Computed values

According to PET-OMat-S (machine-learned potential), NbRuCo2 [P4/mmm] has an elastic stiffness c44 of 150.8 GPa, a Poisson's ratio from the Hill-averaged bulk and shear moduli of 0.282, a longitudinal wave velocity of the polycrystalline aggregate of 6.162 km s⁻¹, a transverse elastic wave velocity in the polycrystal of 3.396 km s⁻¹ and a Debye temperature derived from elastic moduli of 478.6 K. As measured, MnRh (tetragonal CuAu (L1_0) type, P4/mmm) has an ordered moment of 2.3 μB (for Mn, 77 K, neutron diffraction). According to optB88-vdW, MnRh [Pm-3m] has an elastic stiffness c44 of 100.9 GPa, a largest on-site spin moment of 3.411 μB, a Poisson's ratio from the Hill-averaged bulk and shear moduli of 0.312, a longitudinal wave velocity of the polycrystalline aggregate of 5.567 km s⁻¹, a transverse elastic wave velocity in the polycrystal of 2.911 km s⁻¹ and a Debye temperature derived from elastic moduli of 404.0 K. According to DFT (LDA), B2NP [P-6m2] has an elastic stiffness c44 of 13.03 GPa and a Poisson's ratio from the Hill-averaged bulk and shear moduli of 0.281. According to MACE-MPA-0 (machine-learned potential), Si6Ge5Sn [P3m1] has an elastic stiffness c44 of 33.90 GPa.